Calculated properties

r2SCAN+rVV10 predicts that a single Cu adatom on a single pseudomorphic layer of Ag on W(110) (remark: the clean slab's structure differs between functionals; the added element's arrangement is assumed) has a nearest Ag neighbor distance in the transition-state geometry of the most favorable hop of 2.46 Å, an adatom height at the transition state of the easiest hop, relative to the clean surface's outermost atom of 1.91 Å, a Bader charge at the saddle point for the most favorable hop of 0.04 e and an adatom spin moment magnitude (Hirshfeld) at the lowest-barrier hopping saddle point of 0.00 μ_B.
r2SCAN + transition-state theory predicts that V_O defect in amorphous In-Ga-Zn oxide, In/Ga/Zn = 1/1/2 (remark: a learned potential made the glass; not checked against measurements) has a sample-to-sample standard deviation of the diffusion activation energy, charge +2, 100–400 °C of 0.14 eV.
HSE06 on r2SCAN+rVV10 geometries predicts that 12.5 cation% Si-substituted m-phase HfO2 (P21/c) with sequential dopant filling of contiguous cation layers stacked along the a direction of the polar phase (relaxed lattice, Hf28Si4O64 simulation cell) (remark: not checked against measurements) has a calculated energy gap (counting any defect levels) of 5.47 eV.
DFT-r2SCAN predicts that interstitial F in amorphous In-Ga-Zn oxide (In:Ga:Zn = 5:1:6) (charge -1, as a fluoride ion, with F bonded to Ga at 1.98 Å, Zn at 2.10 Å, In at 2.60 Å) (remark: a learned potential made the glass) has a highest harmonic vibrational frequency of the defect atoms (host fixed) of 400 cm⁻¹ and a Bader charge q_Bader of that F of -0.81 e.
DFT-PBEsol gives Bi5/Ru(0001) (lowest-energy structure found, unreacted with the surface) (remark: the same calculation in r2SCAN+rVV10 missed its lab check) an energy gain per atom on clustering of isolated adatoms (positive if clustering is favourable) of 0.04 eV, an energy released per atom on forming the adsorbed cluster from free gas-phase atoms (positive if exothermic) of 4.61 eV and a binding energy relative to separate adsorbed clusters of 3 and 2 atoms (positive if bound) of -0.14 eV.
HSE06-D3(BJ)//r2SCAN+rVV10 predicts that H2 adsorbed on non-crystalline SiO2 with 4.1 OH groups per square nanometre and Mo(=NtBu)2(NMe2) grafted onto O by dimethylamine elimination between Mo(=NtBu)2(NMe2)2 and a surface O-H group (surface cell area 1.45 nm²) (remark: not checked against measurements; one patch of a glass that a learned potential made; the slab has a lower form) has a ΔE_ads for the molecularly adsorbed state (negative = stable) of -0.09 eV.
PBEsol on rescaled r2SCAN geometries gives a pair of C atoms occupying interstitial sites in Al2Cu in I4/mcm (θ phase, 96-site supercell, C–C distance 5.16 Å, no common host neighbours, each C coordinated by 4 Al) (remark: not checked against measurements; may not be converged with the k-mesh) an E_bind (> 0 attractive, < 0 repulsive) of 0.004 eV.
r2SCAN+rVV10 on rev-vdW-DF2 geometries predicts that an ordered monolayer of the thiol C2H6S (R-SH → RS* + H*, R = ethyl, H* on a surface anion) on clean monoclinic HfO2(001) (3.79 molecules per square nanometre, with 1 in the computational cell) (remark: this kind of calculation missed its lab check; such changes were mostly too negative) has a change in work function after coating, taken as the vacuum-level step with band bending neglected of -1.20 eV.
DFT-r2SCAN gives an O atom (bonded to 1 In, 1 Ga and 1 Zn; 3.82 Å from the defect) at an O vacancy (charge +2; the missing O was bonded to 2 Ga and 1 Zn; nearest metals Zn at 1.6 Å, Ga at 2.4 Å, Ga at 2.7 Å, Zn at 3.5 Å and Ga at 3.5 Å) in a-InGaZnO (In:Ga:Zn = 2:3:1) (remark: not checked against measurements; a learned potential made the glass; without the cell's charged background, about 0.2 eV higher per unit of positive charge; with the core hole its sign may differ) an O 1s XPS binding energy shift (initial-state approximation) referenced to the mean of all O sites in the defect-free film of -0.47 eV and an O 1s BE shift (initial state only, same atom, defective minus pristine) of -0.08 eV.
r2SCAN-D4//ωB97X-D3(BJ) predicts that the gas-phase ligand exchange PtCl2(CO)2 + Al(CH3)3 → Pt(CH3)Cl(CO)2 + Al(CH3)2Cl (remark: not checked against measurements) has an activation enthalpy at 298 K relative to the separated reactants on the singlet surface of -9.2 kJ/mol.
harmonic transition-state theory on r2SCAN+rVV10//rev-vdW-DF2 predicts that cleavage of hydrogen from surface-bound CH2CHCH, with CHCHCH and H both staying adsorbed, on tetragonal MoSi2(112) terminated by silicon (remark: the same calculation in rev-vdW-DF2 missed its lab check on barriers) has a log₁₀ of the forward rate constant kf (s⁻¹) at 200 °C of -1.4, a log₁₀ of the forward rate constant kf (s⁻¹) at 300 °C of 1.1, a log₁₀ of the forward rate constant kf (s⁻¹) at 400 °C of 3.0 and a log10 kb (s⁻¹ per site, unit coverages) at 300 °C of 2.8.
harmonic transition-state theory on RPBE//rev-vdW-DF2 predicts that the elementary step BHOCH(CH2N(CH3)2)(CH3)* → BH* + dmap* over Cu(111) (dmap: 1-dimethylamino-2-propoxide) has a log₁₀ of the forward rate constant kf (s⁻¹) at 200 °C of -6.0, a log₁₀ of the forward rate constant kf (s⁻¹) at 300 °C of -2.7, a log₁₀ of the forward rate constant kf (s⁻¹) at 400 °C of -0.4 and a log10 kb (s⁻¹ per site, unit coverages) at 300 °C of 8.6.
DFT-r2SCAN gives an O atom (bonded to 1 In, 2 Ga and 2 Zn; to 2 Ga and 3 Zn without the defect; 3.49 Å from the defect) at interstitial H (charge -1; as H on metal; nearest metals Zn at 1.6 Å, Ga at 2.0 Å, Zn at 3.0 Å, Zn at 3.1 Å and In at 3.2 Å) in low-density a-InGaZnO4 (ρ = 5.53 g/cm³) (remark: not checked against measurements; a learned potential made the glass; usually not the lowest form at this charge; without the cell's charged background, about 0.2 eV higher per unit of positive charge; with the core hole its sign may differ) an O 1s XPS binding energy shift (initial-state approximation) referenced to the mean of all O sites in the defect-free film of -0.20 eV and an O 1s BE shift (initial state only, same atom, defective minus pristine) of -0.05 eV.
CCSD(T)//ωB97X-D3(BJ) predicts that the gas-phase dissociative electron attachment e⁻ + ZrF2Cl2 → ZrF2Cl⁻ + Cl (remark: not checked against measurements) has a thermodynamic threshold (T = 0 K) of 3.76 eV.
r2SCAN+rVV10 predicts that Lu-doped polar orthorhombic Hf0.5Zr0.5O2 (Pca2₁) with Lu on 18.8% of cation sites and charge-compensating vacancies on 4.69% of O sites (zero external stress, one Hf13Zr13Lu6O61 SQS supercell, one domain, index 1 for the long axis and 3 for the polar axis, pointing along P relative to fluorite) (remark: not checked against measurements; the polar phase is strongly distorted) has a d33 of -0.9 pm/V, a d31 of 1.3 pm/V, a d32 of -1.8 pm/V, a d15 of 3.3 pm/V, a d24 of 10.8 pm/V and an effective piezoelectric coefficient d33,f of a clamped film along c of -1.18 pm/V.
r2SCAN+rVV10//rev-vdW-DF2 predicts that the reaction cyclo[C(CH)CCHCHCH]* → CHCCHCHCHC* on Pt(111) (remark: the same calculation in rev-vdW-DF2 missed its lab check) has an activation energy from the adsorbed reactant of 1.03 eV.